Simulation summary

amorphous InGaZnO4, O atom (of those within 4 Å) whose 1s level changes most at an O vacancy (charge 0) by r²SCAN with a full core hole (remark: such values missed their lab check; a learned potential made the glass; some sites may ionize in a larger cell; some sites include a lasting rearrangement of the glass) -> centroid of the O K-edge absorption (over 528 to 548 eV, with 1 eV broadening, calibrated to ZnO's measured peak, mean over the 3 sites where it's bonded to 2 Ga and 1 Zn) 538.75 eV, centroid of the O K-edge absorption (over 528 to 548 eV, with 1 eV broadening, calibrated to ZnO's measured peak, mean over the 6 sites where it's bonded to 1 Ga and 2 Zn) 538.64 eV, centroid of the O K-edge absorption (over 528 to 548 eV, with 1 eV broadening, calibrated to ZnO's measured peak, mean over the 6 sites where it's bonded to 2 In and 1 Ga) 538.56 eV, centroid of the O K-edge absorption (over 528 to 548 eV, with 1 eV broadening, calibrated to ZnO's measured peak, mean over the 8 sites where it's bonded to 2 In, 1 Ga and 1 Zn) 538.53 eV, centroid of the O K-edge absorption (over 528 to 548 eV, with 1 eV broadening, calibrated to ZnO's measured peak, mean over the 3 sites where it's bonded to 2 In and 2 Zn) 538.64 eV, centroid of the O K-edge absorption (over 528 to 548 eV, with 1 eV broadening, calibrated to ZnO's measured peak, mean over the 3 sites where it's bonded to 3 In and 1 Ga) 538.37 eV
wurtzite aluminum nitride, point defect H_N, 1×10²⁰ defects per cm³ at 300 K, -1 charge state, spin 1/2, H relaxed to an interstitial-like position next to its vacated site, excluding scattering by free carriers, within the relaxation time approximation by PBEsol (partly with r²SCAN force constants) + T-matrix and Boltzmann transport (remark: the same calculation in r2SCAN missed its lab check on dopants that give free carriers; the defect's scattering is probably a little low; leaves out scattering by the defect's spin or reorientation; the change in the bonds probably reaches beyond the atoms calculated; from a small supercell, whose images affect the defect strongly) -> phonon frequency (below which 50% of the heat is carried) 4.7 THz, phonon mean free path (below which 50% of the heat is carried) 87 nm
neutral Ca atom interacting with a neutral Ga atom in vacuum, spin-polarized (unrestricted), lowest state found by scalar-relativistic CCSD(T) (remark: unlike r2SCAN's) -> net number of unpaired spins (1 Å apart) 1, net number of unpaired spins (1.6 Å apart) 3, net number of unpaired spins (2.6 Å apart) 1
gaseous CoMe(CO)3, name: tricarbonyl(methyl)cobalt by ωB97X-D3(BJ) (remark: a ground state's spin is unsure) -> Hirshfeld charge on the Co atom 0.00 e, Hirshfeld charge on the methyl ligand -0.12 e, least positive Hirshfeld charge on one carbonyl ligand 0.01 e, most positive Hirshfeld charge on one carbonyl ligand 0.05 e
gas-phase reaction La(OiPr)3 → La(OiPr)2 + OiPr by a collision-limit estimate on ωB97M-V//PBE0-D3(BJ) (remark: not checked against measurements) -> log10 of an upper bound on the high-pressure rate constant in s⁻¹ (200 °C) -31.4, log10 of an upper bound on the high-pressure rate constant in s⁻¹ (300 °C) -22.5, log10 of an upper bound on the high-pressure rate constant in s⁻¹ (400 °C) -16.2
In-Zn-O in the amorphous phase (In:Zn at. ratio 1:1), In atom (bonded to 6 O at 2.10 to 2.31 Å), defect-free quenched configuration #4 by r²SCAN with semicore states (remark: such values missed their lab check, which had only other elements; a learned potential made the glass) -> quadrupole coupling C_Q of ¹¹⁵In 273 MHz
Fe-doped tetragonal (P42/nmc) Hf0.5Zr0.5O2 with Fe on 18.8% of cation sites and compensating vacancies on 4.69% of O sites, zero stress, one Hf13Zr13Fe6O61 special quasirandom structure (SQS) by r²SCAN+rVV10 (remark: not checked against measurements; the tetragonal cell is distorted, and is tetragonal only on average) -> shortest edge of the pseudocubic cell 5.053 Å, middle edge of the pseudocubic cell 5.078 Å, longest edge of the pseudocubic cell 5.134 Å
dissociation of gaseous ZrCl(OH)⁻ into ZrCl⁻ and OH by ωB97M-V//ωB97X-D3(BJ) (remark: not checked against measurements) -> dissociation energy at 0 K 5.63 eV
the reactant complex of the gas-phase ligand exchange AlF3 + Si2H6 → AlHF2 + SiH3SiH2F, singlet by r²SCAN-D4//ωB97X-D3(BJ) (remark: not checked against measurements) -> enthalpy at 298 K relative to the separated reactants -43.4 kJ/mol
Si(110)-Cl surface, reaction PH3(g) + Cl* → PH2* + HCl(g) (exchange with a surface group; the two bonds swap partners) at a surface Si atom, 1.25 nm² surface cell by HSE06-D3(BJ)//r²SCAN+rVV10 (remark: not checked against measurements; includes the strain of a crowded layer) -> adsorption energy before reaction (negative if bound) -0.20 eV, reaction energy (from the separated reactants to the separated products) 0.44 eV, reaction energy (from the separated reactants to the adsorbed products, before desorption) 0.21 eV, desorption energy of the gaseous product 0.23 eV
the reaction SiClCH3* → SiCH3* + Cl* on Si-terminated NiSi2(111) by r²SCAN+rVV10//rev-vdW-DF2 (remark: the same calculation in rev-vdW-DF2 missed its lab check) -> activation barrier from the adsorbed reactant 0.21 eV
the gas-phase reaction Al(N(CH3)2)3 → AlH(N(CH3)2)2 + CH3NCH2 by ωB97M-V//PBE0-D3(BJ) (remark: this method missed its lab check on main-group barriers) -> activation enthalpy at 298 K (one step) 181.4 kJ/mol
free-standing ZrO2 slab (parent phase: polar orthorhombic Pca21, orientation: (010), cation layers: 6), polar axis ∥ c, 1 (3 O → 2 N)/27 Å² per face by one-shot HSE06 on r²SCAN+rVV10 orbitals and geometries (remark: not checked against measurements; the k-mesh can miss a band edge) -> electron affinity (from the bulk band edge, mean of both faces) 1.16 eV
proton bound to oxygen at the 180-degree domain wall on (010) in polar orthorhombic (Pca21) HfO2, tetragonal mode preserved across the wall, polar layers in registry, charge state +1, defect at (0.25, 0.75, 0.25) in the nonpolar parent cell, 3-fold coordinated O site, one defect per 53 Å² of wall by r²SCAN on r²SCAN+rVV10 geometries (remark: not checked against measurements; the proton changes its anion as the wall passes; uncorrected for its images' field, which can attract the wall) -> size of its energy difference between the two domains 0.008 eV
W in place of one Ti atom 0.2 Å below the TiN(100) surface by rev-vdW-DF2 -> height of W above the clean surface's top atoms -0.23 Å, displacement of W from the lattice site 0.06 Å, distance from W to the nearest N 1.98 Å, Bader charge of W 1.64 e, largest displacement of a host atom 0.07 Å
InAuLa (#189), r2SCAN lattice parameters and atomic positions by r²SCAN + Boltzmann transport with a constant relaxation time (remark: this method missed its lab check on Hall coefficients for a constant mean free path; so anisotropic that a polycrystal's value can lie far from the mean) -> ordinary weak-field Hall coefficient at 295 K (negative if electron-like) (field along a) 5.05 ×10⁻¹⁰ m³/C, ordinary weak-field Hall coefficient at 295 K (negative if electron-like) (field along c) 25.8 ×10⁻¹⁰ m³/C, ordinary weak-field Hall coefficient at 295 K (negative if electron-like) (averaged over directions) 12.0 ×10⁻¹⁰ m³/C
CHF2CH2 + F⁺ + 2e⁻ channel in the electron ionization of gas-phase CH2FCHF2, parent molecule: 1,1,2-trifluoroethane by PBE0-D3(BJ)//ωB97X-D3(BJ) -> thermochemical threshold energy at 0 K 22.05 eV
the reaction CH2CHC(C)O* + O* → CHCHC(C)O* + OH* on Ru(10-15) by r²SCAN+rVV10//rev-vdW-DF2 (remark: the same calculation in rev-vdW-DF2 missed its lab check) -> activation barrier from the separately adsorbed reactants 1.84 eV
aqueous Zr-O scission with F⁻ as the etching species (Zr(OH)3-OZr(OH)3 cluster for ZrO2), 3 extra explicit H2O, [etchant] = 1 M, incoming ligand coordinates to the metal first by B3LYP-D4/C-PCM (remark: this method missed its lab check; the metal has fewer neighbors than in many solids, so may react far more easily than its film; the metal may hold too few waters; ωB97M-V's barriers on metals are below measured ones; forms with a further bridge, which can be much lower, were left out) -> Gibbs energy rise at 25 °C (between the two points that set ωB97M-V's barrier) 50.6 kJ/mol
In-Zn-O in the amorphous phase (In:Zn at. ratio 1:5), O atom (bonded to 1 In and 3 Zn; 2.57 Å from the defect) at an O vacancy holding one H (charge +1; as H on metal; the missing O was bonded to 1 In and 3 Zn; nearest metals Zn at 1.9 Å, Zn at 2.0 Å, In at 2.4 Å, Zn at 2.8 Å and Zn at 3.1 Å) by DFT (r2SCAN) (remark: not checked against measurements; a learned potential made the glass; without the cell's charged background, about 0.2 eV higher per unit of positive charge; with the core hole its sign may differ) -> initial-state O 1s binding-energy shift (relative to its element's mean in the defect-free film) 0.38 eV, initial-state O 1s binding-energy shift (relative to the same atom without the defect) 0.30 eV
atomic Br adlayer on Si-terminated tetragonal MoSi2(112), surface cell area 1.24 nm² by rev-vdW-DF2 (remark: not checked against measurements) -> mean formation energy per adsorbate (0.8 per nm², against Br2(g)) -2.01 eV, mean formation energy per adsorbate (3.2 per nm², against Br2(g)) -1.92 eV, mean formation energy per adsorbate (4.8 per nm², against Br2(g)) -1.86 eV
the aqueous cleavage of the Si-Si bond of SiH2F-SiH3 (a cluster model of silicon) by water, 3 further explicit waters, in pure water, associative path by PBE0-D3(BJ)/SMD//B3LYP-D4 (remark: this method missed its lab check; in ωB97M-V/SMD it lies below a neighboring minimum, so is no barrier from that side) -> Gibbs energy of the first transition state relative to the separated reactants (Si-O forms and 2 H transfers, 25 °C) 54.6 kJ/mol
polar o-Hf0.5Zr0.5O2 with 6.25% of the cations replaced by Gd and 1.56% of the O sites left vacant as compensation, (001) film, +1% biaxial strain, one Hf15Zr15Gd2O63 SQS, lowest-barrier unconstrained switching path found, 32 f.u. by HSE06 on r²SCAN+rVV10 geometries (remark: not checked against measurements; the saddle is unconfirmed) -> switching barrier 22.0 meV per formula unit
amorphous In-Ga-Zn oxide (In:Ga:Zn = 4:2:3), O atom (bonded to 2 In, 1 Ga and 1 Zn at 1.89 to 2.26 Å), defect-free, quenched sample 4 by DFT (r2SCAN) (remark: such values missed their lab check; a learned potential made the glass) -> quadrupole coupling C_Q of ¹⁷O 2.67 MHz, field-gradient asymmetry η 0.86
wurtzite AlN co-doped with Mg (25% of cation sites) and Ge (25% of cation sites), zero stress, one Al24Mg12Ge12N48 special quasirandom structure (SQS) by DFT (PBEsol) (remark: the same calculation in r2SCAN+rVV10 missed its lab check) -> optical permittivity perpendicular to c 4.99, optical permittivity along c 5.20
interstitial F in a non-crystalline In-Ga-Zn mixed oxide (In:Ga:Zn = 4:1:1 by moles of metal), site where it relaxes to a fluoride ion in charge state -1, F coordinated to two In atoms at 2.13 and 2.17 Å, E_F at the CBM, relative to ½F2 by HISS (remark: a learned potential made the glass; not checked against measurements; one site in one model; includes a lasting rearrangement of the glass) -> formation energy (charge -1) -3.68 eV
AlMe2(OiPr) adsorbed on Ir(111), with a quarter layer of O in fcc hollows (2×2), coverage 0.98 per nm², reacted: split into AlC4H10O (on Ir and O) and CH3 (on O), 1 Al-C bond opened by r²SCAN+rVV10 (remark: not checked against measurements; counts from the monomer, though the vapour can be largely dimers; other products may be lower) -> reactive adsorption energy from the gas (negative if exothermic) -3.53 eV
aqueous ligand substitution [Ge(OH)4] + C2H4O3 → [Ge(C2H2O3)(OH)2(H2O)] + H2O, ligand, in any protonation state: glycolate by r²SCAN-D4/SMD//B3LYP-D4 with no outer waters (remark: not checked against measurements, and ωB97M-V/SMD's mean absolute error on binding constants is 8.1 log units) -> log10 of the equilibrium constant at 25 °C -0.5
reaction dmap* → CH3CHCH2N(CH3)CH3* + O* on Ni/Si-terminated NiSi(111), dmap: 1-dimethylamino-2-propoxide by harmonic transition-state theory on r²SCAN+rVV10//rev-vdW-DF2 (remark: the same calculation in rev-vdW-DF2 missed its lab check on barriers; further bonds break past the saddle) -> log10 of the forward rate constant in s⁻¹ (200 °C) 2.7, log10 of the forward rate constant in s⁻¹ (300 °C) 4.6, log10 of the forward rate constant in s⁻¹ (400 °C) 5.9, log10 of the backward rate constant in s⁻¹ (300 °C, per site at unit coverages) -7.4
P_S in free-standing monolayer 1T-HfS2 by hybrid DFT (HSE06) (remark: such values missed their lab check) -> transition level above valence band (+1/-1) 0.82 eV, transition level below conduction band (+1/-1) 1.37 eV, transition level relative to the vacuum level (+1/-1) -6.24 eV
Sn5Rh6B2 (#189), r2SCAN lattice parameters and atomic positions by LAK -> mean Fermi velocity 5.89 ×10⁵ m/s
neutral Ti atom interacting with a neutral Y atom in vacuum, energies in the center-of-mass system, collision at zero impact parameter, lowest state found by scalar-relativistic LDA (remark: not checked against measurements) -> distance of closest approach (at 1 eV) 1.707 Å, distance of closest approach (at 3 eV) 1.636 Å, distance of closest approach (at 10 eV) 1.489 Å, distance of closest approach (at 30 eV) 1.292 Å, distance of closest approach (at 100 eV) 1.038 Å, distance of closest approach (at 300 eV) 0.806 Å